| crystal | symmetry | system | functional | remark | result |
|---|---|---|---|---|---|
| Ga vacancy near the interface of Al2O3 on GaN(0001) | - | 1.6 Å into the GaN from interface 2, the N face, (000-1), of GaN against Al2O3, at a site bonded to 4 N | HSE06 | one site in one model; this method missed its lab check | isotropic N-14 hyperfine coupling of the atom with the most spin (charge state 0) 10.8 MHz |
| NiSi | Pnma | platinum atoms randomly occupying nickel lattice sites, 12.0 per 100 lattice sites, or 24% of the Ni sites | PBEsol | - | density of states at the Fermi level 0.28 states/(eV atom) |
| gas-phase dissociative ionization e⁻ + Se(SiMe3)F → SeF + SiMe3⁺ + 2 e⁻ | - | - | CCSD(T)//ωB97X-D3(BJ) | not checked against measurements | thermochemical threshold energy at 0 K 9.61 eV |
| 4H-SiC | P63mc | Y on Si's site, 4H polytype, charge -1, on the Si site with 4 C at 1.88 to 1.89 Å, atom: C with 3 Si at 1.81 to 1.82 Å and 1 Y at 2.22 Å, 2.2 Å from the defect | r²SCAN ΔSCF | such values missed their lab check | core-level C 1s binding-energy shift (relative to the same site in the perfect crystal) -1.56 eV; core-level C 1s binding-energy shift (relative to the mean over C's sites in the perfect crystal) -1.59 eV; initial-state part of the C 1s shift (relative to the same site in the perfect crystal) -1.49 eV; final-state (screening) part of the C 1s shift (relative to the same site in the perfect crystal) -0.07 eV |
| the gas-phase dissociative electron attachment e⁻ + GeMe2F2 → GeMeF2⁻ + CH3 | - | - | B2GP-PLYP-D3(BJ)//ωB97X-D3(BJ) | not checked against measurements | thermochemical threshold energy at 0 K 1.03 eV |
| NH adlayer on the Si-terminated ZrSi<sub>2</sub>(021) surface (c < a < b) | - | 0.92 nm² cell | optB88-vdW//rev-vdW-DF2 | not checked against measurements; the surface itself rearranges; at best metastable in rev-vdW-DF2; may be far too high, as forms that rebuild the surface were set aside | mean formation energy per adsorbate (17.5 per nm², against NH3(g) and H2(g)) -0.31 eV |
| amorphous Si3N4 with 4.3 NH2 and 4.3 NH per nm², carrying the product of Ru(tmm)(CO)3 → Ru(tmm)(CO)2* + CO | - | reaction Ru(tmm)(CO)2* + H2 → RuH(CO)2(tmm·H)* (and then RuC6H8O2 leaves to the gas), 1.16 nm² cell, gas at 10 Pa | transition-state theory on r²SCAN+rVV10 | not checked against measurements; an upper limit; its edge-sharing tetrahedra may be unusually reactive; one patch of a glass that a learned potential made; the slab has a lower form | log10 of the net rate per site in s⁻¹, ignoring competing reactions (150 °C) -7.6; log10 of the net rate per site in s⁻¹, ignoring competing reactions (250 °C) -5.5; log10 of the net rate per site in s⁻¹, ignoring competing reactions (350 °C) -3.9; log10 of the net rate per site in s⁻¹, ignoring competing reactions (450 °C) -2.8 |
| oxygen interstitial defect in a-In-Ga-O, In/Ga = 3/1 | - | at a site where it rests at charge 0 as a peroxide ion, with O bonded to In at 2.11 Å, In at 2.13 Å, and O bonded to In at 2.12 Å, Ga at 2.14 Å | HSE06 (relaxed in HSE06) | a learned potential made the glass; not checked against measurements, and a related check on crystals missed; one site in one model; includes a lasting rearrangement of the glass | effective correlation energy U -1.08 eV |
| Al<sub>7</sub>BN<sub>8</sub> | Cm | Y on the Al site, an ordered alloy, on the 4b site with 4 N neighbours at a mean 1.90 Å | r2SCAN | - | Bader charge of the Y atom (defect charge +3) 2.03 e; Bader charge of the Y atom (defect charge +2) 2.04 e; Bader charge of the Y atom (defect charge 0) 1.97 e; Bader charge of the Y atom (defect charge -1) 1.79 e; Bader charge of the Y atom (defect charge -2) 1.83 e |
| amorphous In-Ga oxide (In:Ga = 1:1) | - | Ga atom (neighbours O at 1.83, 1.84, 1.87 and 1.90 Å; H at 1.92 Å; nearest metal Ga at 3.06 Å; 1.92 Å from the defect) at interstitial H (charge 0; as H on metal; nearest metals Ga at 1.9 Å, Ga at 2.5 Å, In at 2.7 Å, Ga at 2.7 Å and In at 2.7 Å) | r2SCAN | a learned potential made the glass; this form is never the stable one in HSE06 | net s spin on the atom (in its PAW sphere) -0.010 electrons; net p spin on the atom (in its PAW sphere) -0.005 electrons; net d spin on the atom (in its PAW sphere) 0.018 electrons |
| wurtzite Al<sub>0.67</sub>Sc<sub>0.33</sub>N co-doped with Mg (2.08% of cation sites) and Hf (2.08% of cation sites) | - | stress-free, one quasi-random Al30Sc16HfMgN48 cell | PBEsol | the same calculation in r2SCAN+rVV10 missed its lab check | optical permittivity perpendicular to c 5.46; optical permittivity along c 5.80 |
| TiN | Fm-3m | in uniaxial strain normal to (100), lateral lattice held | r2SCAN | - | stiffness of the softest long-wavelength acoustic wave (at 6% tensile strain) 143.2 GPa |